Q: What does SevenNet-0 (machine-learned potential) give for orthorhombic CuAuIn2 (Cmmm)?
A: The isotropic shear modulus μ (Hill approximation) is 13.49 GPa, the isotropic Young's modulus in the Voigt–Reuss–Hill (VRH) scheme is 38.08 GPa, the maximum phonon frequency at Γ (simulation cell) is 193.7 cm-1, the Poisson's ratio (Voigt–Reuss–Hill average) is 0.412, the longitudinal wave velocity of the polycrystalline aggregate is 3.080 km/s and the S-wave velocity of the polycrystalline material is 1.194 km/s.

Task: estimate the SevenNet-l3i5 (machine-learned potential) result for RuNiAl2 (P4/mmm).
Answer: E_f -0.65 eV atom⁻¹

Task: estimate the LDA result for a neutral Tl vacancy (next to 1 Al, 9 Mg and 2 Tl) in Mg17Tl6Al6 (C2) (29-atom cell).
Answer: mean outward displacement of first-shell atoms from the defect site -0.139 Å and largest displacement of a host atom 1.153 Å

Task: estimate the GGA-PBE result for a neutral Pd-on-Si antisite defect (site 2 of 2) in trigonal Pd2Si (P31m) (Si-rich environment, 27 atoms per supercell) (remark: doubtful: it includes the strain energy of another functional's geometry).
Answer: E_f 5.32 eV

Task: estimate the LDA result for the (010) surface of BiAuO3 (Ama2) (13.2 Å film) (remark: doubtful: it includes the strain energy of another functional's geometry).
Answer: surface formation energy 0.90 J m⁻²

Task: estimate the GFN1-xTB (tight binding) result for monoclinic ordered Ge0.375Sn0.5Si0.125 (Cm).
Answer: volume per atom 28.0 Å³ per atom

Q: What does GGA-PBE give for a monoclinic Cd2V2O7(110) slab (C2/m) (film 16.6 angstroms in thickness)?
A: The average distance from each atom to its closest neighbor is 1.817 Å, the film thickness measured between the outermost atomic centers is 15.62 Å and the min. internuclear distance is 1.702 Å.

Task: estimate the GGA-PBE result for V substituting for Ti in cubic SrTiO3 (Pm-3m) (1 in 8) (remark: doubtful).
Answer: substitution energy E_sub 2.25 eV

Q: What does GGA-PBE give for a ferroelectric LiNbO3(11-20) slab (film 10.4 angstroms in thickness)?
A: The average distance from each atom to its closest neighbor is 1.884 Å, the film thickness measured between the outermost atomic centers is 9.801 Å and the min. internuclear distance is 1.778 Å.

Q: What does GGA-PBEsol give for a rutile GeO2(100) slab (P42/mnm) (film 8.9 angstroms in thickness)?
A: The surface formation energy is 1.11 J m⁻².

Q: What does GGA-PBEsol give for a neutral W-on-Mo antisite defect (site 1 of 2) in hexagonal ordered W0.4Mo0.6N (P-6m2) (vs. pure elements, 40 atoms/cell)?
A: The E_f is 0.39 eV.

Q: What does revPBE+D3(BJ) give for an orthorhombic Al3P2As(100) slab (Imm2) (film 3.9 angstroms in thickness)?
A: The VBM depth below vacuum is 5.66 eV.

Q: What does r²SCAN give for Al substituting for Sn (next to 1 C) in Sn2CGe (Cm) (1 in 18)?
A: The density of electronic states g(E) within roughly 0.4 eV on either side of the Fermi level is 0.081 states/eV per atom.

Task: estimate the GGA-PBE result for the (010) surface of MgZnO2 (C2/m) (4.5 Å film) (remark: doubtful: it includes the strain energy of another functional's geometry).
Answer: surface formation energy 1.86 J m⁻²

Q: What does r²SCAN give for ScInN2 (P2/m)?
A: The average nearest-neighbor distance around Sc (CN = 6) is 2.271 Å.

Q: What does HSEsol give for a rhombohedral ordered In0.4Ga0.4Al0.2As(11-20) slab (R3m) (film 6.3 angstroms in thickness)?
A: The VBM depth below vacuum is 5.48 eV.

Q: What does GGA-PBE give for tetragonal Nb4C5 (I4/m)?
A: The E_f is -0.06 eV atom⁻¹.

Q: What does GGA-PBEsol give for monoclinic TiNbCu2 (P2/m)?
A: The min. internuclear distance is 2.637 Å.

Task: estimate the GGA-PBE result for an alpha-NaFeO2(11-20) slab (film 6.1 angstroms in thickness) (remark: not the ground state).
Answer: spin polarization near EF -100 % and maximum local spin moment 2.316 μ_B

Task: estimate the rev-vdW-DF2 result for a sheet of MoSeTe (P-3m1) (3 layers).
Answer: average distance from each atom to its closest neighbor 2.612 Å, distance between the outermost atomic planes 17.12 Å and average layer-to-layer distance 6.812 Å

Task: estimate the PET-MAD-S 1.6 (machine-learned potential) result for monoclinic ordered Al0.75In0.25P0.5Sb0.5 (Cm).
Answer: E_f -0.38 eV atom⁻¹

Q: What does GGA-PBE give for Ge substituting for P (4-fold site) in rhombohedral InBP2 (R3m) (site fraction 1/14)?
A: The lattice constant a is 3.643 Å, the lattice parameter c is 19.24 Å, the mean shortest interatomic distance from the doping site is 2.044 Å and the volumetric strain based on volume per atom is -0.482 %.

Q: What does vdW-DF-C09 give for a CuAu-type NiPt(110) slab (film 5.7 angstroms in thickness)?
A: The net magnetization is 0.52 μB/atom.

Task: estimate the GGA-PBE result for a neutral Zr-on-Si antisite (site 2 of 2) in SnZrGe2Si2N8 (Pm) (28-atom cell, from the pure elements).
Answer: E_f 0.15 eV